Calculated properties

In2AlAs3 (I-4m2) by PBEsol → calculated largest gap near EF 0.266 eV, calculated energy gap between occupied and unoccupied states 0.266 eV
Na4SnO3 (P1) by MS2 → calculated largest gap near EF 1.988 eV, calculated energy gap between occupied and unoccupied states 1.988 eV
ordered Rb0.5Na0.5HO (Pm) by PBEsol → calculated largest gap near EF 2.570 eV, calculated energy gap between occupied and unoccupied states 2.570 eV
Sr2HfSnO6 (C2/m), aluminum-for-tin substitution (AlSn), 1 out of 4 by PBE (remark: doubtful: the moment doesn't fit the electron count, so bands are partly filled on this k-mesh) → calculated largest gap near EF 4.191 eV, calculated energy gap between occupied and unoccupied states 0.000 eV